Calculated properties

According to r2SCAN, Ni₅Cr [P6̄2m] (remark: doubtful) has a C44 of 69.35 GPa, an isotropic Poisson ratio (VRH) of 0.310, a speed of sound (longitudinal, polycrystalline) of 6.028 km/s, an isotropic aggregate VS of 3.166 km/s and an elastic-constant Debye temperature TD of 475.4 K.

According to r2SCAN, a (100) slab of CoIr₈ [I4/mmm] (8.0 Å thick film) has a density of states within about 0.2 eV of the Fermi energy of 1.105 states/eV per atom, a DOS spin polarization near EF of -3.15 % and a largest local spin magnetic moment μ_spin of 1.969 μB.

At the HSE06 level, Fe substituting for Mn in Sr2MnS2F2 [P-4m2] (1 in 4) shows a theoretical energy gap between occupied and unoccupied states of 2.855 eV, a cell spin magnetic moment of 1 μB and a largest local spin magnetic moment μ_spin of 4.373 μB.

At the HISS level, MgCa₄ [I4/m] shows a density of states within about 0.2 eV of the Fermi energy of 0.837 states/eV per atom.

According to LDA, a manganese substitutional on zinc (MnZn) (site 4 of 5) in Zn₅CdO₆ [Pm] (1 of 10 replaced) has a cell spin magnetic moment of 4.906 μB and a largest local spin magnetic moment μ_spin of 4.503 μB.

According to r2SCAN, a (110) slab of half-Heusler PbAuHo (4.8 Å thick film) has a density of states within about 0.2 eV of the Fermi energy of 1.490 states/eV per atom, a DOS spin polarization near EF of -67.83 % and a largest local spin magnetic moment μ_spin of 3.589 μB.

According to SOGGA, TaNbW2 [Pmmm] has a density of states within about 0.4 eV of the Fermi energy of 0.754 states/eV per atom.

At the MACE-MPA-0 (machine-learned potential) level, PtNi₃Si₄Ge₄ [I4/mmm] shows a modulus of rigidity (Hill average) of 34.76 GPa, a Young's modulus (Voigt–Reuss–Hill average) of 95.85 GPa, a maximum zone-centre vibrational frequency of the computational cell of 351.3 1/cm, a ΔE_mix vs. P4/mmm NiSiGe and P4/mmm PtSiGe of 2.788 meV per atom, an isotropic Poisson ratio (VRH) of 0.379 and a speed of sound (longitudinal, polycrystalline) of 5.087 km/s.